DFT results

CCSD(T)//ωB97X-D3(BJ) run on gaseous MgMe(NH2), name: amido(methyl)magnesium (remark: not checked against measurements; the ion is at best metastable) finished: adiabatic electron affinity = 0.14 eV, anion vertical detachment energy = 0.58 eV
r2SCAN+rVV10 with HSE06 band edges run on 2H-WSe2 in P63/mmc, interstitial Ta, with the pure elements as reservoirs (remark: a lower state may be missing; not checked against measurements) finished: formation energy with Fermi level in mid gap = 4.89 eV, most stable charge with Fermi level in mid gap = 2 e
r2SCAN+rVV10 run on 2H polytype of MoSe2 (P63/mmc) with arsenic replacing 6.25% of the selenium (2.0×10²¹ dopant atoms per cm³), layered bulk crystal, periodically repeated neutral dopants, lattice parameters fixed at the undoped r2SCAN+rVV10 values (remark: not checked against measurements; rough, as the carriers share unlike valleys) finished: mean linear lattice strain if the cell were freed = -0.299 %, lattice strain along c if the cell were freed = -1.496 %, lattice strain perpendicular to c if the cell were freed = 0.299 %, linear lattice strain per dopant density = -1.48 Å³, calculated change in the band gap from the dopants' lattice strain alone = -0.080 eV
transition-state theory on HSE06-D3(BJ)//r2SCAN+rVV10 run on adsorbate-free Ge-terminated Si(001) surface with 2×1 periodicity, reaction PH3(g) → PH2* + H* (dissociative adsorption) at the two atoms of one dimer (bare Ge and bare Ge), A = 2.36 nm² per surface cell (remark: r2SCAN+rVV10 missed its lab check on barriers) finished: log10 of the rate constant of crossing the barrier in s⁻¹ (from the adsorbed state, 800 °C) = 8.0, log10 of the rate constant of crossing the barrier in s⁻¹ (from the adsorbed state, 1000 °C) = 8.7
RPBE run on indium solute at the Σ5 (310)[001] coincidence-site-lattice symmetric tilt boundary in bcc molybdenum, one solute per 0.78 nm² of boundary area (remark: the same calculation in r2SCAN missed its lab check) finished: segregation energy from a substitutional site in bulk Mo (negative if bound) (most stable site) = -0.62 eV
harmonic transition-state theory on RPBE//rev-vdW-DF2 run on decomposition of adsorbed SiH2Cl to adsorbed SiH2 and adsorbed Cl on the silicon-terminated (10-11) face of hexagonal MoSi2 (remark: the path may rise further; only an estimate, as no saddle converged) finished: log10 of the backward rate constant in s⁻¹ (300 °C, per site at unit coverages) = 8.4
r2SCAN+rVV10 run on bare (0001) face of ruthenium, reaction Ru(tmm)(CO)3 → Ru(tmm)(CO)2* + CO* (Ru(tmm)(CO)3 = tricarbonyl(trimethylenemethane)ruthenium) at a full inhibitor layer of N,N-dimethylaniline (bound by PhNMe2 → C8H10N* + ½ H2; 1.9 per nm²), less one molecule per cell,, A = 1.57 nm² per cell finished: Bader charge of the reacting C atom at the transition state = 0.73 e
HSE06 hybrid DFT run on cubic BAs in F-43m, C on As's site next to interstitial H, in its lowest form at each charge (remark: not checked against measurements) finished: relaxation volume (charge -1, Fermi level at the valence band top) = -7.1 Å³, relaxation volume (charge -1, Fermi level at the conduction band bottom) = -6.0 Å³, slope of the formation energy with tensile biaxial strain in the (001) plane (charge -1, Fermi level at the valence band top) = 98 meV/%, slope of the formation energy with tensile strain under uniaxial stress along [110] (charge -1, Fermi level at the valence band top, minimum over orientations) = -27 meV/%, slope of the formation energy with tensile strain under uniaxial stress along [110] (charge -1, Fermi level at the valence band top, maximum over orientations) = 124 meV/%